DFT results

crystal, space group, case, theory, remark, result
β-Si3N4, P63/m, "vanadium replacing Si, minimum-energy configuration at every charge state", r2SCAN, the supercell may bias an open shell's anisotropy; not checked against measurements, "lowest principal value of the force dipole tensor at defect charge q = -1, Fermi level at the top of the valence band (positive when it dilates the crystal) 8.2 eV; middle of the three eigenvalues of the elastic dipole P, charge state q = -1, Fermi level pinned at the VBM, P > 0 for expansion 15.2 eV; highest principal component of the elastic dipole tensor, P_max (charge state -1, Fermi level at the valence band maximum, positive for expansion of the host) 17.2 eV"
GaN, -, "interstitial Fe, minimum-energy configuration at every charge state", DD-r²SCAN, not checked against measurements, "lowest principal value of the force dipole tensor at defect charge q = +1, Fermi level at the top of the valence band (positive when it dilates the crystal) 10.6 eV; middle of the three eigenvalues of the elastic dipole P, charge state q = +1, Fermi level pinned at the VBM, P > 0 for expansion 16.9 eV; highest principal component of the elastic dipole tensor, P_max (charge state +1, Fermi level at the valence band maximum, positive for expansion of the host) 16.9 eV"
Si, -, "substitutional Cu atom, minimum-energy configuration at every charge state", HSE06, the spin is unsure, "lowest principal value of the force dipole tensor at defect charge q = +1, Fermi level at the top of the valence band (positive when it dilates the crystal) -6.7 eV; middle of the three eigenvalues of the elastic dipole P, charge state q = +1, Fermi level pinned at the VBM, P > 0 for expansion -6.7 eV; highest principal component of the elastic dipole tensor, P_max (charge state +1, Fermi level at the valence band maximum, positive for expansion of the host) 8.4 eV"
C, Fd-3m, "interstitial Br, in the lowest form on its migration path", PBEsol, depends on the cell's size; the same calculation in r2SCAN missed its lab check, "lowest principal value of the force dipole tensor at defect charge q = -1, Fermi level at the top of the valence band (positive when it dilates the crystal) 55.9 eV; middle of the three eigenvalues of the elastic dipole P, charge state q = -1, Fermi level pinned at the VBM, P > 0 for expansion 57.3 eV; highest principal component of the elastic dipole tensor, P_max (charge state -1, Fermi level at the valence band maximum, positive for expansion of the host) 98.9 eV"